DFT results

Calculations on the reaction SiI2N(CH3)2* → SiIN(CH3)2* + I* on Si-terminated Mo3Si(110) with r2SCAN+rVV10//rev-vdW-DF2 (remark: not checked against measurements) yield a reaction energy (each species adsorbed separately) of -0.16 eV.

Calculations on substitutional As on the Si site complexed with a H interstitial (As_Si–H_i) in alpha-quartz silica in P3_221 (minimum-energy configuration at every charge state) with DFT-r2SCAN (remark: not checked against measurements) yield a relaxation volume (charge 0) of 26.1 Å³, a slope of the formation energy with tensile biaxial strain in the (001) plane (charge 0) of -125 meV/%, a slope of the formation energy with tensile strain under uniaxial stress along [100] (charge 0, minimum over orientations) of -70 meV/% and a slope of the formation energy with tensile strain under uniaxial stress along [100] (charge 0, maximum over orientations) of -22 meV/%.

Calculations on a regular Si-Si bond with added F near the interface of nitrided SiO2 on Si(001) (at a depth of 1.2 Å in the Si from interface 1) with DFT-r2SCAN (remark: one site in one model; not checked against measurements) yield a passivation reaction energy (negative if exothermic) exchanging atoms with F2 molecules (Fermi level at mid-gap of Si) of -3.46 eV and a passivation reaction energy (negative if exothermic) from HF, releasing 1/2 H2 (Fermi level at mid-gap of Si) of -0.64 eV.

With DFT-r2SCAN, we obtain for a Zn atom (bonded to 4 O; 3.45 Å from the defect) at an O vacancy holding one H (charge +1; as H on metal; the missing O was bonded to 1 Ga and 2 Zn; nearest metals Ga at 1.7 Å, Zn at 1.8 Å, Zn at 2.4 Å, Zn at 3.3 Å and Zn at 3.4 Å) in a-InGaZnO4 at a low density of 5.53 g/cm³ (remark: not checked against measurements; a learned potential made the glass; without the cell's charged background, about 0.2 eV higher per unit of positive charge; with the core hole its sign may differ) an initial-state Zn 1s binding-energy shift (relative to its element's mean in the defect-free film) of 0.12 eV and an initial-state Zn 1s binding-energy shift (relative to the same atom without the defect) of 0.33 eV.

With PBEsol on rescaled r2SCAN geometries, we obtain for IrAl in Pm-3m (remark: not checked against measurements) a bulk ballistic conductance per area at 300 K (along [1-21]) of 0.326 ×10¹⁵ S/m².

Calculations on a capacitor at V = 0 (film: wurtzite Al0.67Sc0.33N (0001), both electrodes: IrAl (001) with Ir termination) (film thickness: 8 cation planes, alloy order: zigzag minority-cation chains, electrodes: CsCl-type IrAl strained to the film, interfaces: abrupt, single domain) with PBEsol with a finer k-mesh on r2SCAN+rVV10 geometries (remark: the same calculation in HSE06 missed its lab check; the electrode is strained by up to 5.7%) yield an electron barrier (interface that the polarization points away from) of 1.43 eV, an electron barrier (interface that the polarization points toward) of 1.00 eV, a hole barrier (interface that the polarization points away from) of 1.26 eV and a hole barrier (interface that the polarization points toward) of 1.69 eV.

Calculations on SiF4 adsorbed on Mo/Si-terminated tetragonal MoSi2(110) with RPBE//rev-vdW-DF2 (remark: the same calculation in rev-vdW-DF2 missed its lab check) yield an adsorption energy (negative if bound) of 0.14 eV and a formation energy (against HF(g), SiH4(g) and H2(g)) of -4.49 eV.

Calculations on an O vacancy in amorphous In-Ga-Zn oxide (In:Ga:Zn = 5:1:3) (mean over sites) with HSE06 (relaxed in HSE06) + transition-state theory with r2SCAN prefactors (remark: a learned potential made the glass; not checked against measurements) yield a log10 of the lowest-barrier hop's rate per second (charge +2, the vacancy moves, at 100 °C) of 3.5, a log10 of the lowest-barrier hop's rate per second (charge +2, the vacancy moves, at 250 °C) of 6.2 and a log10 of the lowest-barrier hop's rate per second (charge +2, the vacancy moves, at 400 °C) of 7.7.

Calculations on an inhibitor layer of pivalic acid (bound by tBuCOOH + OH* → C5H9O2* + H2O) on a-Al2O3 with an OH site density of 7.2 sites/nm² (lateral cell area 1.11 nm², 0.9 molecules per square nanometre) with r2SCAN+rVV10 (remark: one patch of a glass that a learned potential made; the slab has a lower form) yield a mean length of the O-Al bonds to the surface of 2.04 Å, a mean Bader charge of a molecule's largest adsorbed fragment of -0.89 e and a change in the cell's dipole moment from the uninhibited surface (positive if its positive end points outward) of 0.41 e Å.

With transition-state theory on optB88-vdW//r2SCAN+rVV10, we obtain for the reaction Ru(tmm)(CO)3 → C7H5O3Ru* + H* (by C-H scission; Ru(tmm)(CO)3 = tricarbonyl(trimethylenemethane)ruthenium) on bare Ir(111) (1.02 nm² cell, gas at 10 Pa) (remark: r2SCAN+rVV10 missed its lab check on sticking probabilities; the adsorbed molecule has a nearly broken bond; with estimated vibrations) a Arrhenius activation energy of the reaction from the adsorbed state (250 °C) of 0.75 eV and a log10 of the rate constant of the reaction from the adsorbed state in s⁻¹ (250 °C) of 5.8.

Calculations on an isolated pair of neutral N and Te atoms (lowest electronic state found, head-on collision, by centre-of-mass energy) with scalar-relativistic CCSD(T) (remark: not checked against measurements) yield a distance of closest approach (at 1 eV) of 1.507 Å, a distance of closest approach (at 3 eV) of 1.449 Å, a distance of closest approach (at 10 eV) of 1.326 Å, a distance of closest approach (at 30 eV) of 1.155 Å, a distance of closest approach (at 100 eV) of 0.911 Å and a distance of closest approach (at 300 eV) of 0.672 Å.

With DFT-HSE06, we obtain for interstitial Cl diffusion in β-gallium oxide in C2/m (path: the lowest for long-range travel along one line, charge -1) (remark: a rival form or path lies close; not checked against measurements) a migration volume (positive if pressure raises the barrier) of 0.0 Å³, a slope of the migration barrier with tensile biaxial strain in the (001) plane of -14 meV/% and a slope of the migration barrier with tensile strain under uniaxial stress along [100] of 27 meV/%.

With DFT-HSE06, we obtain for substitutional S on the F site (S_F) in rutile magnesium fluoride (remark: not checked against measurements) an emission width at 300 K (hole capture at charge -1) of 0.86 eV.

Calculations on substitutional S on the O site (S_O) in dysprosium oxide in Ia-3 (dopant-favourable growth limit, (Δμ_S, Δμ_O) = (-0.59, -2.25) eV with respect to the elements) with r2SCAN with HSE06 band edges (remark: the guest's 4f shell is frozen; not checked against measurements) yield a formation energy with Fermi level at valence band top (charge +2) of -1.02 eV, a formation energy with Fermi level at valence band top (charge 0) of 2.35 eV, a formation energy with Fermi level at valence band top (charge -1) of 7.54 eV and a formation energy with Fermi level in mid gap of 2.35 eV.

Calculations on dissociation of adsorbed SiClI3 into SiI3* and Cl* on Si-terminated TaSi2(10-12) with RPBE//rev-vdW-DF2 (remark: the path may rise further; only an estimate, as no saddle converged; further bonds break past the saddle) yield an energy of the transition state relative to the gas-phase reactant of 0.73 eV.

With B2GP-PLYP-D3(BJ)//ωB97X-D3(BJ), we obtain for gas-phase ion-pair production with cation rearrangement (e⁻ + ScH2(NH2) → ScH(NH2)⁺ + H⁻ + e⁻) (remark: not checked against measurements; a ground state's spin is unsure) a thermochemical threshold energy at 0 K of 8.92 eV.

Calculations on the reaction O-H* + RuCp2 → O-Ru(C5H5)* + CpH (RuCp2 = bis(cyclopentadienyl)ruthenium) on a-HfO2 with an OH site density of 6.7 sites/nm² (cell footprint 1.19 nm²) with HSE06-D3(BJ)//r2SCAN+rVV10 (remark: not checked against measurements; one patch of a glass that a learned potential made) yield a reaction energy (from the separated reactants to the adsorbed products) of 0.44 eV, a reaction energy (from the separated reactants to the separated products) of 1.58 eV, a reaction energy (from the separated reactants to the separated products, with the surface annealed) of 1.21 eV and a desorption energy of the gaseous product of 1.13 eV.

Calculations on the gas-phase dissociation Ta(NEt2)⁺ (rearranged) → Ta⁺ + NEt2 with ωB97M-V//ωB97X-D3(BJ) (remark: not checked against measurements; a ground state's spin is unsure; an atom's spin-orbit lowering may be too small) yield a dissociation energy at 0 K of 4.62 eV.

With HSE06 on r2SCAN geometries, we obtain for an O atom (neighbours Ga at 1.82 Å (which has 3 O), In at 2.11 Å (5 O), Ga at 2.21 Å (5 O); 2.68 Å from the defect) at an O vacancy (charge +1; the missing O was bonded to 4 Ga; nearest metals Ga at 1.9 Å, Ga at 2.1 Å, Ga at 2.4 Å, Ga at 2.4 Å and Ga at 3.2 Å) in amorphous ternary oxide containing indium and gallium in a mole ratio of 1 to 5 (remark: a learned potential made the glass; this form is never the stable one in HSE06) a net s spin on the atom (in its PAW sphere) of 0.008 electrons and a net p spin on the atom (in its PAW sphere) of 0.068 electrons.

With LAK on r2SCAN geometries, we obtain for a Zn atom (bonded to 5 O; to 4 O without the defect; 3.16 Å from the defect) at an O vacancy holding one H (charge -1; as H on metal; the missing O was bonded to 2 In and 2 Zn; nearest metals Zn at 1.9 Å, In at 1.9 Å, Zn at 2.3 Å, In at 2.6 Å and Zn at 3.7 Å) in a-In–Ga–Zn–O with cation ratio In:Ga:Zn = 2:1:3 (remark: such values missed their lab check; a learned potential made the glass; it may ionize in a larger cell; metals trap two of the electrons, and in HSE06 such forms are almost never as stable as charge +1) a quadrupole coupling C_Q of ⁶⁷Zn of -18.5 MHz.

Calculations on *AlHI → *AlI + *H on the Al/Ni-terminated NiAl(110) facet with harmonic transition-state theory on optB88-vdW//rev-vdW-DF2 (remark: the same calculation in rev-vdW-DF2 missed its lab check on barriers) yield a log10 of the forward rate constant in s⁻¹ (200 °C) of 12.5, a log10 of the forward rate constant in s⁻¹ (300 °C) of 12.7, a log10 of the forward rate constant in s⁻¹ (400 °C) of 12.8 and a log10 of the backward rate constant in s⁻¹ (300 °C, per site at unit coverages) of 11.4.

With DFT-r2SCAN, we obtain for a regular O atom near the interface of amorphous HfO2 on amorphous InGa3Zn2O8 (2.0 Å into the amorphous HfO2 from interface 1, total charge +1, reaction: O-H → H on another O, sought towards the channel's middle) (remark: one path at one site in one model; the products have a lower arrangement; not checked against measurements) a reverse barrier of 0.92 eV.

Calculations on the gas-phase dissociation GeMe3Br → GeMe2Br + CH3 with CCSD(T)//ωB97X-D3(BJ) (remark: not checked against measurements) yield a bond dissociation energy at 0 K of 3.44 eV.

Calculations on the gas-phase ion-pair formation e⁻ + GaMe(vinyl) → Ga(vinyl)⁺ + CH3⁻ + e⁻ with B2GP-PLYP-D3(BJ)//ωB97X-D3(BJ) (remark: not checked against measurements) yield a thermochemical threshold energy at 0 K of 9.26 eV.

Calculations on interstitial H in Zr in P63/mmc (most stable site with zero-point energy, H next to 6 Zr, H taken from H2 gas) with DFT-r2SCAN yield a solution energy (with zero-point energy) of -0.47 eV.

With DFT-HSE06, we obtain for a Si dangling bond (backed by two N and one O) with B in place of the Si near the interface of SiO2 on Si3N4 (0.7 Å into the amorphous Si3N4 from interface 2) (remark: one site in one model; not checked against measurements) a passivation reaction energy (negative if exothermic) exchanging atoms with α-rhombohedral B and Si (Fermi level at mid-gap of amorphous Si3N4) of -1.87 eV.

With r2SCAN+rVV10 on rev-vdW-DF2 geometries, we obtain for an ordered monolayer of the alkyne C10H18 (R-C≡CH → RCC* + ½ H2, R = octyl) on unmodified cobalt (0001) (2-molecule cell, 5.44 molecules/nm²) (remark: not checked against measurements; uncertain by about 0.2 μB) a change in the ferromagnetic slab's spin moment on coating of -0.5 μB per molecule.

Calculations on a Zn atom (bonded to 4 O at 1.90 to 2.07 Å) in a-In–Ga–Zn–O with cation ratio In:Ga:Zn = 3:1:2 (pristine structure from quench run 6) with LAK on r2SCAN geometries (remark: such values missed their lab check; a learned potential made the glass) yield a quadrupole coupling C_Q of ⁶⁷Zn of 19.0 MHz.

With HSE06 on r2SCAN+rVV10 geometries, we obtain for polar orthorhombic (Pca21) HfO2 with Ce on 6.25% of the cation sites ((111) film at +2% biaxial strain, one quasi-random Hf30Ce2O64 cell) (remark: not checked against measurements) a calculated band gap (counting any defect levels) of 3.92 eV.

With DFT-HSE06, we obtain for a Mn substitutional (Mn_Ge) in diamond-cubic germanium in Fd-3m (M_tot = 4 μ_B at q = -1, M_tot = 5 μ_B at q = -2) a transition level above valence band (-1/-2) of 0.38 eV and a transition level below conduction band (-1/-2) of 0.41 eV. In the lab, Ge (Fd-3m) shows a defect level above the valence band of 0.16 eV (for Mn, first level of double acceptor) and a defect level below the conduction band of 0.37 eV (for Mn, double acceptor, second level (-/2-)).

With PBE0-D3(BJ), we obtain for the gas-phase reaction SiHF3 → SiF2 + HF a magnitude of the transition state's imaginary frequency of 1312 cm-1, a Si-F distance in the transition state (breaking bond) of 1.885 Å, a Si-H distance in the transition state (breaking bond) of 1.65 Å and a F-H distance in the transition state (forming bond) of 1.18 Å.

Calculations on Si on N's site in wurtzite GaN in P63mc (net spin 1 μB at charge +4 and 0 μB at charge +3, in a metastable form at charge +4) with HISS (remark: it has rearranged away from the named sites; one charge is never the lowest (negative U); the same atoms are lower as another defect; an unsure charge correction; such values missed their lab check) yield a vertical emission energy if radiative (electron capture at charge +4) of 2.31 eV, a vertical photoionization energy (electron release from charge +3) of 3.74 eV, a vertical emission energy if radiative (hole capture at charge +3) of 0.32 eV and a vertical photoionization energy (hole release from charge +4) of 1.75 eV.